First-principles data

| compound | symmetry | theory | remark | ΔH_mix relative to BSi2P (I-42d) and BGe2P (I-42d) [meV/atom] |
|---|---|---|---|---|
| B2SiGe3P2 | C2 | r2SCAN+SOC | doubtful: it includes the strain energy of another functional's geometry | 1.228 |